Simulation summary

NaBaScSi2O7 [P21/m]
functional: HSE
computed band gap: 6.39 eV

Pt2BaS3 [P41212]
functional: HSE
computed band gap: 2.07 eV

In3CuSb2Te2 [P-4m2]
functional: HSE
computed band gap: 0.49 eV

SnCa2Cl6 [P-31m]
functional: HSE
computed band gap: 4.47 eV

Tl2Pd [I4/mcm]
functional: r²SCAN
computed band gap: 0.00 eV
experimental value: band gap = 0 eV (C16, a metal, no gap)

Bi2O5S [P1]
functional: r²SCAN
computed band gap: 2.52 eV

Sc4Te5Se [C2/m]
functional: HSE
computed band gap: 0.00 eV

Ca6MnN5 [P63/mcm]
functional: HSE
computed band gap: 2.37 eV

KH2PO3S [Cm]
functional: HSE
computed band gap: 6.00 eV

Sc2Al [P63/mmc]
functional: revTPSS
computed band gap: 0.00 eV

perovskite MoCaO3
functional: HSE
computed band gap: 1.32 eV

Al8Fe4Sc [I4/mmm]
functional: r²SCAN
computed band gap: 0.00 eV